| formula | system | theory | remark | harmonic frequency [cm^-1] |
|---|---|---|---|---|
| Si(001)-(2×1) surface terminated with hydrogen except at the reaction site | band of the bend of SiH bonded to Cl and two Si (mixed with the wag of SiH2 bonded to two Si; the lower in wavenumber of 2 such; one mode per cell) at the reacting site before the step Cl* + H* → HCl(g) (with one atom from each of two neighbouring top atoms that aren't dimerised (SiH-Cl and SiH-H); each site atom also has an outer H), cell area 2.4 nm² | rev-vdW-DF2 | - | 619 |
| α-cristobalite SiO2(101) with 4.9 single silanols per nm² | band of the O-H stretch of weakly hydrogen-bonded OH bonded to Hf and Si (one mode per cell) at the reacting site after the step O-HfCl3* + H2S → O-HfCl2(SH)* + HCl (earlier: HfCl4 binds at O-H and loses Cl as HCl), 1.6 nm² cell | rev-vdW-DF2 | such values missed their lab check in r2SCAN+rVV10; the product may have lower forms | 3453 |